First-principles data

r2SCAN+rVV10 run on adsorbate-free anatase TiO2(101), reaction Ti(tfac)2* + Htfac(g) → Ti(tfac)3* + H* (on O) (tfac = trifluoroacetylacetonate) at a top Ti atom (originally bonded to 5 O), A = 1.55 nm² per surface cell (remark: not checked against measurements; a state may be metastable; crowded by its periodic images) finished: reaction energy of the ligand's uptake = -0.81 eV
r2SCAN molecular dynamics run on bare MgO(100), one impact of a neutral 35 eV Ar atom, incident along the normal, aimed at a point 0.1 Å from the highest atom, which is O, on a line that passes 0.09 Å from O at the top and 0.10 Å from Mg 2.1 Å below the top, slab at 0 K, depths below the host's highest atom, negative above it (remark: the total energy wasn't well conserved; one trajectory, not a mean) finished: E_kin,proj(t = 1 fs) = 35.03 eV, E_kin,proj(t = 6 fs) = 34.92 eV, E_kin,proj(t = 11 fs) = 33.75 eV, E_kin,proj(t = 16.3 fs) = 26.55 eV, E_kin,proj(t = 19.9 fs) = 17.16 eV, E_kin,proj(t = 23.9 fs) = 9.06 eV
HSE06 on r2SCAN geometries run on a-InZnO (In:Zn = 5:1), O atom (bonded to 4 In; to 3 In without the defect; 2.74 Å from the defect) at interstitial H (charge -1; as H on metal; nearest metals In at 1.8 Å, Zn at 1.9 Å, In at 2.8 Å, Zn at 2.9 Å and In at 2.9 Å) (remark: such values missed their lab check; a learned potential made the glass; usually not the lowest form at this charge) finished: C_Q(¹⁷O) = 1.30 MHz
DD-PBE0 run on interstitial oxygen in amorphous indium gallium zinc oxide (In:Ga:Zn = 2:3:1), site whose q = 0 relaxed structure is a peroxide, cation distances 1.97 Å (Ga), 2.33 Å (In) and 2.57 Å (In) for one O, 2.28 and 2.43 Å (both In) for the other, n-type limit with EF at the CBM, ½O2 reservoir (remark: a learned potential made the glass; not checked against measurements, and a related check on crystals missed; one site in one model) finished: defect formation energy, q = 0 = 0.94 eV, defect formation energy, q = -2 = -2.33 eV
PBEsol ΔSCF on r2SCAN+rVV10 geometries run on HfO2(-111) (monoclinic, hydroxylated, 2.3 terminal OH + 2.3 bridging OH + 2.3 H2O per nm²), C atom (in C5H7O2; bonded to O and 2 C; one of 2 alike) of reacted acetylacetone (enol) (split into C5H7O2 (on Hf) and H (on O)), coverage 0.76 × 10¹⁴ cm⁻² (remark: its lab check passed, but had no case like this; other products may be lower) finished: binding energy Eb of the carbon 1s level with respect to the vacuum level of the surface without adsorbates (calibrated to one measured line) = 291.78 eV
GGA-PBEsol run on volume diffusion of platinum in ruthenium (remark: the same calculation in r2SCAN missed its lab check) finished: Q (formation + migration) = 5.34 eV
PBEsol on HSE06 geometries run on rutile GeO2 (P42/mnm), Ag_Ge, charge 0, spin 1/2, about D2h symmetry, nucleus: O with 2 Ge at 1.86 to 1.90 Å and 1 Ag at 1.97 Å, 1.97 Å from the atom with the most spin, mean of 4 alike finished: ¹⁷O A_iso = -16.3 MHz, axial component of the ¹⁷O hyperfine tensor, (A∥ − A_iso)/2 = -6.91 MHz, ¹⁷O quadrupole coupling constant = 9.89 MHz, Voronoi spin population of the atom = 0.038 electrons
r²SCAN run on sinoite (Si2N2O), B_Si, charge +1, C1 symmetry, local vibrational mode: the 3rd highest of 3, in a phonon gap finished: normalized kinetic energy distribution (KED) weight in the mode for a neighboring N atom 1.58 Å away from the defect's B = 0.40, normalized kinetic energy distribution (KED) weight in the mode for a neighboring N atom 1.64 Å away from the defect's B = 0.19, fraction of the mode's kinetic energy localized on the defect's B atom = 0.11, normalized kinetic energy distribution (KED) weight in the mode for a neighboring N atom 1.59 Å away from the defect's B = 0.10
PBEsol on HSE06 geometries run on amorphous Al2O3 on amorphous InGa3Zn2O8, Sn on Ga's site with added H (charge +2; 0.6 Å into the amorphous InGa3Zn2O8 from the interface; nearest its centre are O at 0.9 Å, Sn at 1.3 Å and H at 1.3 Å) in a stack (remark: atoms' shifts narrowly missed their lab check; one small model of the interface; includes a wider rearrangement of the stack; an unsure alignment) finished: defect-induced initial-state O 1s core-level shift for one atom 0.9 Å from the defect center = 0.81 eV, defect-induced initial-state O 1s core-level shift for one atom 2.0 Å from the defect center = 0.22 eV, defect-induced initial-state O 1s core-level shift for one atom 2.4 Å from the defect center = 0.70 eV, defect-induced initial-state O 1s core-level shift for one atom 2.5 Å from the defect center = -0.16 eV, defect-induced initial-state Zn 2p core-level shift for one atom 2.6 Å from the defect center = 0.40 eV, defect-induced initial-state O 1s core-level shift for one atom 2.8 Å from the defect center = 0.81 eV
BEEF-vdW on rev-vdW-DF2 geometries run on bare hexagonal La2O3(0001), ordered monolayer of the phosphonic acid C12H27O3P (R-PO(OH)2 → RPO3H* + H*, R = dodecyl, H* on a surface anion) (remark: not checked against measurements; a small difference, which magnifies errors; at one density or more, protons moved, so the layer isn't quite the equation's product; at one density or more, includes a rearrangement of the surface) finished: reaction energy per additional molecule as coverage goes from 2.99 to 3.74 nm⁻² (negative if favourable) = -3.0 eV, reaction energy per additional molecule as coverage goes from 3.74 to 4.99 nm⁻² (negative if favourable) = 2.0 eV
HSE06 ΔSCF on r2SCAN+rVV10 geometries run on hydroxylated bixbyite In2O3(111), with 3.4 bridging OH per nm², surface O atom (bonded to H and In, and to In of the adsorbate; accepting an H bond from O, donating an H bond to O; 0.9 Å above the adsorbate-free surface's top heavy atom) beside the adsorbed product of the step O-InMe2* + O3 → O-InMe(CH2-OOOH)* (earlier: InMe3 binds at O-H and loses Me as CH4), coverage 0.56 per nm² (remark: its lab check passed, but had no case like this; the product may have lower forms) finished: binding energy Eb of the oxygen 1s level with respect to the vacuum level of the surface without adsorbates (calibrated to one measured line) = 535.97 eV, O 1s relative binding energy (substrate line set to zero) = 2.15 eV
PBE0-D3(BJ)/SMD//B3LYP-D4 with no outer waters run on solution-phase equilibrium C5HF6O2⁻ + [Cu(H2O)6]²⁺ ⇌ [Cu(C5HF6O2)(H2O)4]⁺ + 2 H2O (solvent: water), ligand, in any protonation state: hexafluoroacetylacetonate (remark: the same calculation in ωB97M-V/SMD missed its lab check; the method's mean absolute error on like measurements is 10.0 log units) finished: log stability constant (log₁₀ K) at 25 °C = 9.1
ωB97M-V/SMD//B3LYP-D4 run on the aqueous oxidation of the Al-Sb bond of AlCl2(H2O)-SbH2 (a cluster model of AlSb) by H2O2, 3 further explicit waters, etchant at 1 mol/L, multistep oxidation (remark: this method missed its lab check; includes the metal's uptake of water; the metal may hold too few waters) finished: Gibbs free energy of the reactant complex relative to the separated reactants at 25 °C = 2.9 kJ/mol, G_rel of the 1st TS (forming Al–O bond, 25 °C, zero at separated reactants) = 17.0 kJ/mol, free energy at 25 °C of the intermediate with the bond unbroken and a new non-aqua ligand on the metal centre, relative to the isolated reactants = 10.4 kJ/mol, Gibbs energy at 25 °C of the 2nd TS (forming bond Sb–O, breaking bonds Al–Sb and O–O, one hydrogen transfer) minus that of the separated reactants = 44.1 kJ/mol, G_rel of the product complex (25 °C, reference: infinitely separated reactants) = -437.6 kJ/mol
HSE run on 4H-SiC, B_C-Mg_Si pair, C_h plus Si_h, net spin 0 μB at charge +3, 1 μB at charge +2, metastable at charge +2 (remark: it has rearranged away from the named sites; the same atoms are lower as another defect; one charge is never the lowest (negative U); such barriers missed their lab check, and real ones can be far lower) finished: Marcus activation energy for electron capture by the defect in charge state +3 = 0.90 eV, classical hole capture barrier at charge +2 from the configuration coordinate diagram = 0.36 eV, hole capture barrier from Marcus theory (initial charge state +2) = 0.34 eV
r²SCAN run on RuSi (Pm-3m), La migration by the vacancy mechanism, on Ru's site, paired with a vacancy of Ru, rich limits set by the pure elements or spontaneous vacancies, ignoring other compounds (remark: this method missed its lab check; an upper bound; diffusion in real samples may be far faster) finished: activation energy of diffusion with equilibrium vacancies, Ru-rich = 3.00 eV, activation energy of diffusion with equilibrium vacancies, Si-rich = 2.73 eV
r2SCAN+rVV10//rev-vdW-DF2 run on the reaction CH3OH* → CH2OH* + H* on Si/Ti-terminated C54-TiSi2(131) (axes a < b < c) (remark: the same calculation in rev-vdW-DF2 missed its lab check; the barrier may be too low, as DFT didn't follow the whole path) finished: energy barrier for the surface reaction from the adsorbed initial state = 1.14 eV, transition-state energy relative to the gas-phase reactant = -0.30 eV
PBEsol + harmonic transition-state theory on rescaled r2SCAN geometries and vibrations run on Ta2N (P-31m), migration of the B interstitial, B sitting on an N site, N displaced, lowest-diffusivity direction, parallel to [001] (remark: not checked against measurements; the lowest interstitial has a host atom off its site, which may take a high barrier to reach; in the undisturbed crystal it would dissolve less, bind to vacancies more strongly and perhaps move faster; reaching this path from the most stable site may cost more) finished: log₁₀[D(100 °C)/(m² s⁻¹)] = -52.8, log₁₀[D(400 °C)/(m² s⁻¹)] = -31.9, log₁₀[D(800 °C)/(m² s⁻¹)] = -22.3, Arrhenius activation energy Ea of diffusion at 400 °C = 3.47 eV, log10 of the diffusion pre-exponential factor D0 (m²/s) at 400 °C = -5.9
BEEF-vdW on rev-vdW-DF2 geometries run on bare W(110), ordered monolayer of the carboxylic acid C13H23F3O2 (R-COOH → RCOO* + ½ H2, R = 12,12,12-trifluorododecyl), 4.72 molecules per nm², 1 per cell (remark: this kind of calculation missed its lab check; such changes were mostly too negative; a carboxylate has bent over, and binds through its carbon too) finished: work-function modification Δϕ due to the coating = 0.39 eV
ωB97X-D3(BJ) run on first-order saddle point on the gas-phase ligand-exchange pathway from SnH2Cl2 + AlH3 to SnH3Cl + AlH2Cl, reaction path with spin multiplicity 1 finished: breaking Sn–Cl bond length = 2.65 Å, Sn-Cl Mayer bond order (breaking bond) = 0.44, breaking Al–H bond length = 1.72 Å, Al-H Mayer bond order (breaking bond) = 0.44, distance between the Sn and H atoms of the bond being made = 1.90 Å, forming-bond Sn-H Mayer BO = 0.47
PBEsol ΔSCF on r2SCAN+rVV10 geometries run on dried amorphous SiO2 substrate with exposed, strained silicon sites and 1.4 × 10¹⁴ free OH groups per cm², surface Si atom (bonded to 4 O, and to N of the adsorbate; 1.4 Å below the adsorbate-free surface's top heavy atom) beside intact adsorbed Zr(NEtMe)4, coverage 0.69 × 10¹⁴ cm⁻² (remark: its lab check passed, but had no case like this; one small patch, and a learned potential made the glass; the surface is metastable, as it has a lower form; at best metastable, as a reacted form is lower) finished: binding energy Eb of the silicon 2p3/2 level with respect to the vacuum level of the surface without adsorbates (calibrated to one measured line) = 108.47 eV, Si 2p3/2 relative binding energy (substrate line set to zero) = -0.10 eV
r2SCAN+rVV10 run on a-InGaZnO4 (6.9 OH/nm²), band of the bend of OH bonded to Ga and W (the highest in wavenumber of 3 such; 2 modes per cell) at the reacting site after the step O-WF5* + H2O → O-WF4(OH)* + HF (earlier: WF6 binds at O-H and loses F as HF), A_cell = 1.2 nm² (remark: such values missed their lab check in r2SCAN+rVV10; one small patch, and a learned potential made the glass; the product may have lower forms) finished: harmonic frequency ω of the band's lowest-frequency mode = 930 cm-1, highest harmonic frequency in the band = 959 cm-1
HSE06-D3(BJ)//r2SCAN+rVV10 run on (10-14) surface of NiCl2, ligand transfer Cl* + Sn(acac)2 → acac* + SnCl(acac), which hands acac to a top Ni atom (originally bonded to 5 Cl), A = 1.44 nm² per surface cell (remark: r2SCAN+rVV10 missed its lab check on barriers; a higher saddle may lie on the way; a lower path may exist; crowded by its periodic images; no saddle was found; the barrier may be largely the molecule's release from another site) finished: effective barrier including desorption, defined as the largest rise from any state to a later state = 1.25 eV
r²SCAN run on amorphous 1:3:6 indium-gallium-zinc oxide, Ga atom (bonded to 4 O at 1.82 to 1.88 Å), defect-free quenched configuration #5 (remark: such values missed their lab check; a learned potential made the glass) finished: C_Q (e²qQ/h) of ⁷¹Ga = -12.2 MHz, asymmetry parameter η of the electric field gradient tensor = 0.65
r2SCAN+rVV10 run on N/H anion-site codoped P21/c monoclinic ZrO2 at 1.56% and 1.56% of anion sites respectively, relaxed lattice, Zr32O62NH simulation cell (remark: not checked against measurements) finished: shortest pseudocubic lattice parameter = 5.136 Å, length of the middle pseudocubic axis = 5.223 Å, max(apc, bpc, cpc) = 5.303 Å
r2SCAN+rVV10 run on Pd_4 on O-terminated TiN(111), O filling every site of the next N layer, adsorbed without reacting with the surface (remark: this method missed its lab check; an idealized termination) finished: energy of the heaped or upright form relative to the flat-lying form = -1.08 eV
r²SCAN run on amorphous 3:1:2 indium-gallium-zinc oxide, In atom (bonded to 6 O; 3.34 Å from the defect) at an O vacancy with one H 2.3 Å away (charge -1; as H on metal; the missing O was bonded to 3 In and 1 Ga; the metals nearest to the vacant site are Ga at 1.8 Å, In at 2.1 Å, In at 2.3 Å, In at 2.7 Å and Zn at 3.0 Å) (remark: not checked against measurements; a learned potential made the glass; the structure isn't a minimum in HSE06; it may ionize in a larger cell; metals trap two of the electrons, and in HSE06 such forms are almost never as stable as charge +1; without the cell's charged background, about 0.2 eV higher per unit of positive charge; with the core hole its sign may differ) finished: In 1s XPS binding energy shift (initial-state approximation) referenced to the mean of all In sites in the defect-free film = -0.22 eV, In 1s binding energy shift without final-state effects, relative to the same atom in the absence of the defect = 0.07 eV
GGA-PBEsol run on Ni (Fm-3m), free-standing 0.69 nm thick (100) film, 4 atomic layers (remark: not checked against measurements) finished: excess energy with respect to bulk at 0 K = 0.491 eV per atom, excess energy per unit nominal surface area at 0 K = 2.63 J/m²
ωB97X-D3(BJ) run on reactant complex of the gas-phase ligand exchange Sc(MeCp)3 + Al(CH3)3 → Sc(MeCp)2(CH3) + Al(MeCp)(CH3)2, 2S+1 = 1 finished: S − S(separated reactants) at 298 K and 1 bar = -179.0 J/(mol K), net charge of the first reactant fragment from Hirshfeld population analysis = 0.33 e
TASK run on N-on-O substitutional defect near the amorphous SiO2/amorphous InGaZnO4 heterointerface, site with 1 Ga and 2 In neighbors in amorphous InGaZnO4, 1.3 Å away from interface 1 (remark: one site in one model; includes a wider rearrangement of the stack; not converged with the cell's size; an unsure charge correction; the same calculation in HSE06 missed its lab check) finished: effective Hubbard correlation energy U of the defect at charge +3 = -0.21 eV
r2SCAN+rVV10 run on layered hexagonal phase of AlN containing calcium at 16.7% and titanium at 16.7% of the cation sites, constrained to stay flat, +1% biaxial strain relative to the wurtzite phase's (0001) plane, one Al32Ca8Ti8N48 SQS cell finished: effective coordination number (ECN) of N = 3.5, mean bond distance of N to its bonded neighbours = 1.902 Å
r2SCAN on HSE06 geometries run on θ-Al2O3 (C2/m), Hf on Al's site next to Si on Al's site, charge -1, spin 1/2, on the Al site with 4 O at a mean 1.77 Å and the Al site with 6 O at a mean 1.93 Å, about Cs symmetry, nucleus: O with 4 Al at 1.81 to 1.99 Å, 4.21 Å from the atom with the most spin, mean of 2 alike finished: ¹⁷O quadrupole coupling constant = -0.84 MHz, Voronoi spin population of the atom = 0.019 electrons
r²SCAN run on SnCu3 (Pmmn), D0a, axes ordered b < c < a, [100] tension with all other stress components relaxed to zero finished: minimum eigenvalue of the acoustic tensor at 8.8% tensile strain = 14.4 GPa